1. ordered Sb₄Te₁.₅Se₁.₅ (space group C2/m, monoclinic): LDA heat of formation -0.12 eV/atom
2. MoTaTeSe₃, atomically thin sheet: PBEsol heat of formation -0.63 eV/atom
3. HgCd₄MgSe₄S₂ (space group Cm, monoclinic): SevenNet-0 (machine-learned potential) heat of formation -0.65 eV/atom
4. Ni₂CoTi₃GeSi₂ (space group Pm, monoclinic): PBEsol heat of formation -0.81 eV/atom
5. α-quartz SiO2 (space group P3121): PBE (remark: doubtful: it includes the strain energy of another functional's geometry) heat of formation -2.68 eV/atom [experimental value: formation enthalpy = -910.7 kJ/mol, or -3.1463 eV/atom (c II, 298.15 K, crystalline form stable below 848 K)]
6. TiVSi2 (space group Immm): PBEsol heat of formation -0.49 eV/atom
7. GaAlN2 (space group Pmn21): PBEsol heat of formation -1.07 eV/atom
8. In4AlP2As3 (space group R3m): PET-OMat-S (machine-learned potential) heat of formation -0.26 eV/atom